{"compound": "C15b MgYNi₄", "method": "PBEsol", "density of states within about 0.2 eV of the Fermi level [states/eV per atom]": 0.865}
{"compound": "hexagonal tricobalt nitride", "method": "optB88-vdW", "density of states within about 0.2 eV of the Fermi level [states/eV per atom]": 1.257, "spin polarisation near the Fermi level [%]": -39.99, "largest spin moment on one atom [μB]": 0.770}
{"compound": "CaMg₂La", "space_group": "Fm3̄m", "method": "HSE06", "density of states within about 0.2 eV of the Fermi level [states/eV per atom]": 0.691, "mean Fermi velocity [10⁵ m/s]": 4.984}
{"compound": "Sn₂In₂STe₄", "space_group": "P3̄m1", "method": "r2SCAN+rVV10", "density of states within about 0.2 eV of the Fermi level [states/eV per atom]": 0.086}
{"compound": "WCo₃Al₂", "space_group": "P4/mmm", "system": "(001) biaxial strain, ε = -0.75%", "method": "PBEsol", "density of states within about 0.2 eV of the Fermi level [states/eV per atom]": 0.460, "energy relative to the unstrained cell [meV/atom]": 1.672, "mean in-plane stress, positive in tension [GPa]": -3.020}
{"compound": "YCuAs", "space_group": "P6̄m2", "method": "HSE06", "density of states within about 0.2 eV of the Fermi level [states/eV per atom]": 0.384, "mean Fermi velocity [10⁵ m/s]": 5.463}
{"compound": "YRhCuZn", "space_group": "F4̄3m", "system": "at the lattice parameters of YRhPdZn", "method": "r2SCAN", "density of states within about 0.2 eV of the Fermi level [states/eV per atom]": 0.556, "mean Fermi velocity [10⁵ m/s]": 5.808}
{"compound": "VNi₂Ga", "space_group": "P4/mmm", "method": "HSE06", "density of states within about 0.2 eV of the Fermi level [states/eV per atom]": 0.675, "mean Fermi velocity [10⁵ m/s]": 4.015}
{"compound": "Ti6BSb2", "space_group": "P-62m", "method": "r2SCAN", "density of states within about 0.2 eV of the Fermi level [states/eV per atom]": 0.415}
{"compound": "Cu₃Ge (copper germanide)", "space_group": "I4/mmm", "method": "rVV10", "density of states within about 0.2 eV of the Fermi level [states/eV per atom]": 0.274, "mean Fermi velocity [10⁵ m/s]": 8.238}
{"compound": "ScRhPtSn", "space_group": "I4̄m2", "method": "rev-vdW-DF2", "density of states within about 0.2 eV of the Fermi level [states/eV per atom]": 0.377, "mean Fermi velocity [10⁵ m/s]": 2.987}
{"compound": "VTa₂NbC₄", "space_group": "P4/mmm", "method": "r2SCAN", "density of states within about 0.2 eV of the Fermi level [states/eV per atom]": 0.428}
{"compound": "NbZn₂Ag", "space_group": "P4/mmm", "system": "at the lattice parameters of NbAu₂Ag", "method": "LDA", "density of states within about 0.2 eV of the Fermi level [states/eV per atom]": 0.432, "mean Fermi velocity [10⁵ m/s]": 5.693}
{"compound": "CrCoNi₂", "space_group": "P4/mmm", "system": "at the lattice parameters of CrCoPt₂", "method": "MS-PBEl", "density of states within about 0.2 eV of the Fermi level [states/eV per atom]": 1.260, "mean Fermi velocity [10⁵ m/s]": 2.358, "spin polarisation near the Fermi level [%]": 17.37, "largest spin moment on one atom [μB]": 3.158}
{"compound": "NbAlCo₄", "space_group": "F4̄3m", "method": "LDA (VWN)", "density of states within about 0.2 eV of the Fermi level [states/eV per atom]": 1.213, "largest spin moment on one atom [μB]": 0.000}
{"compound": "TaNi2", "space_group": "P6/mmm", "method": "LDA", "density of states within about 0.2 eV of the Fermi level [states/eV per atom]": 1.224, "mean Fermi velocity [10⁵ m/s]": 3.432}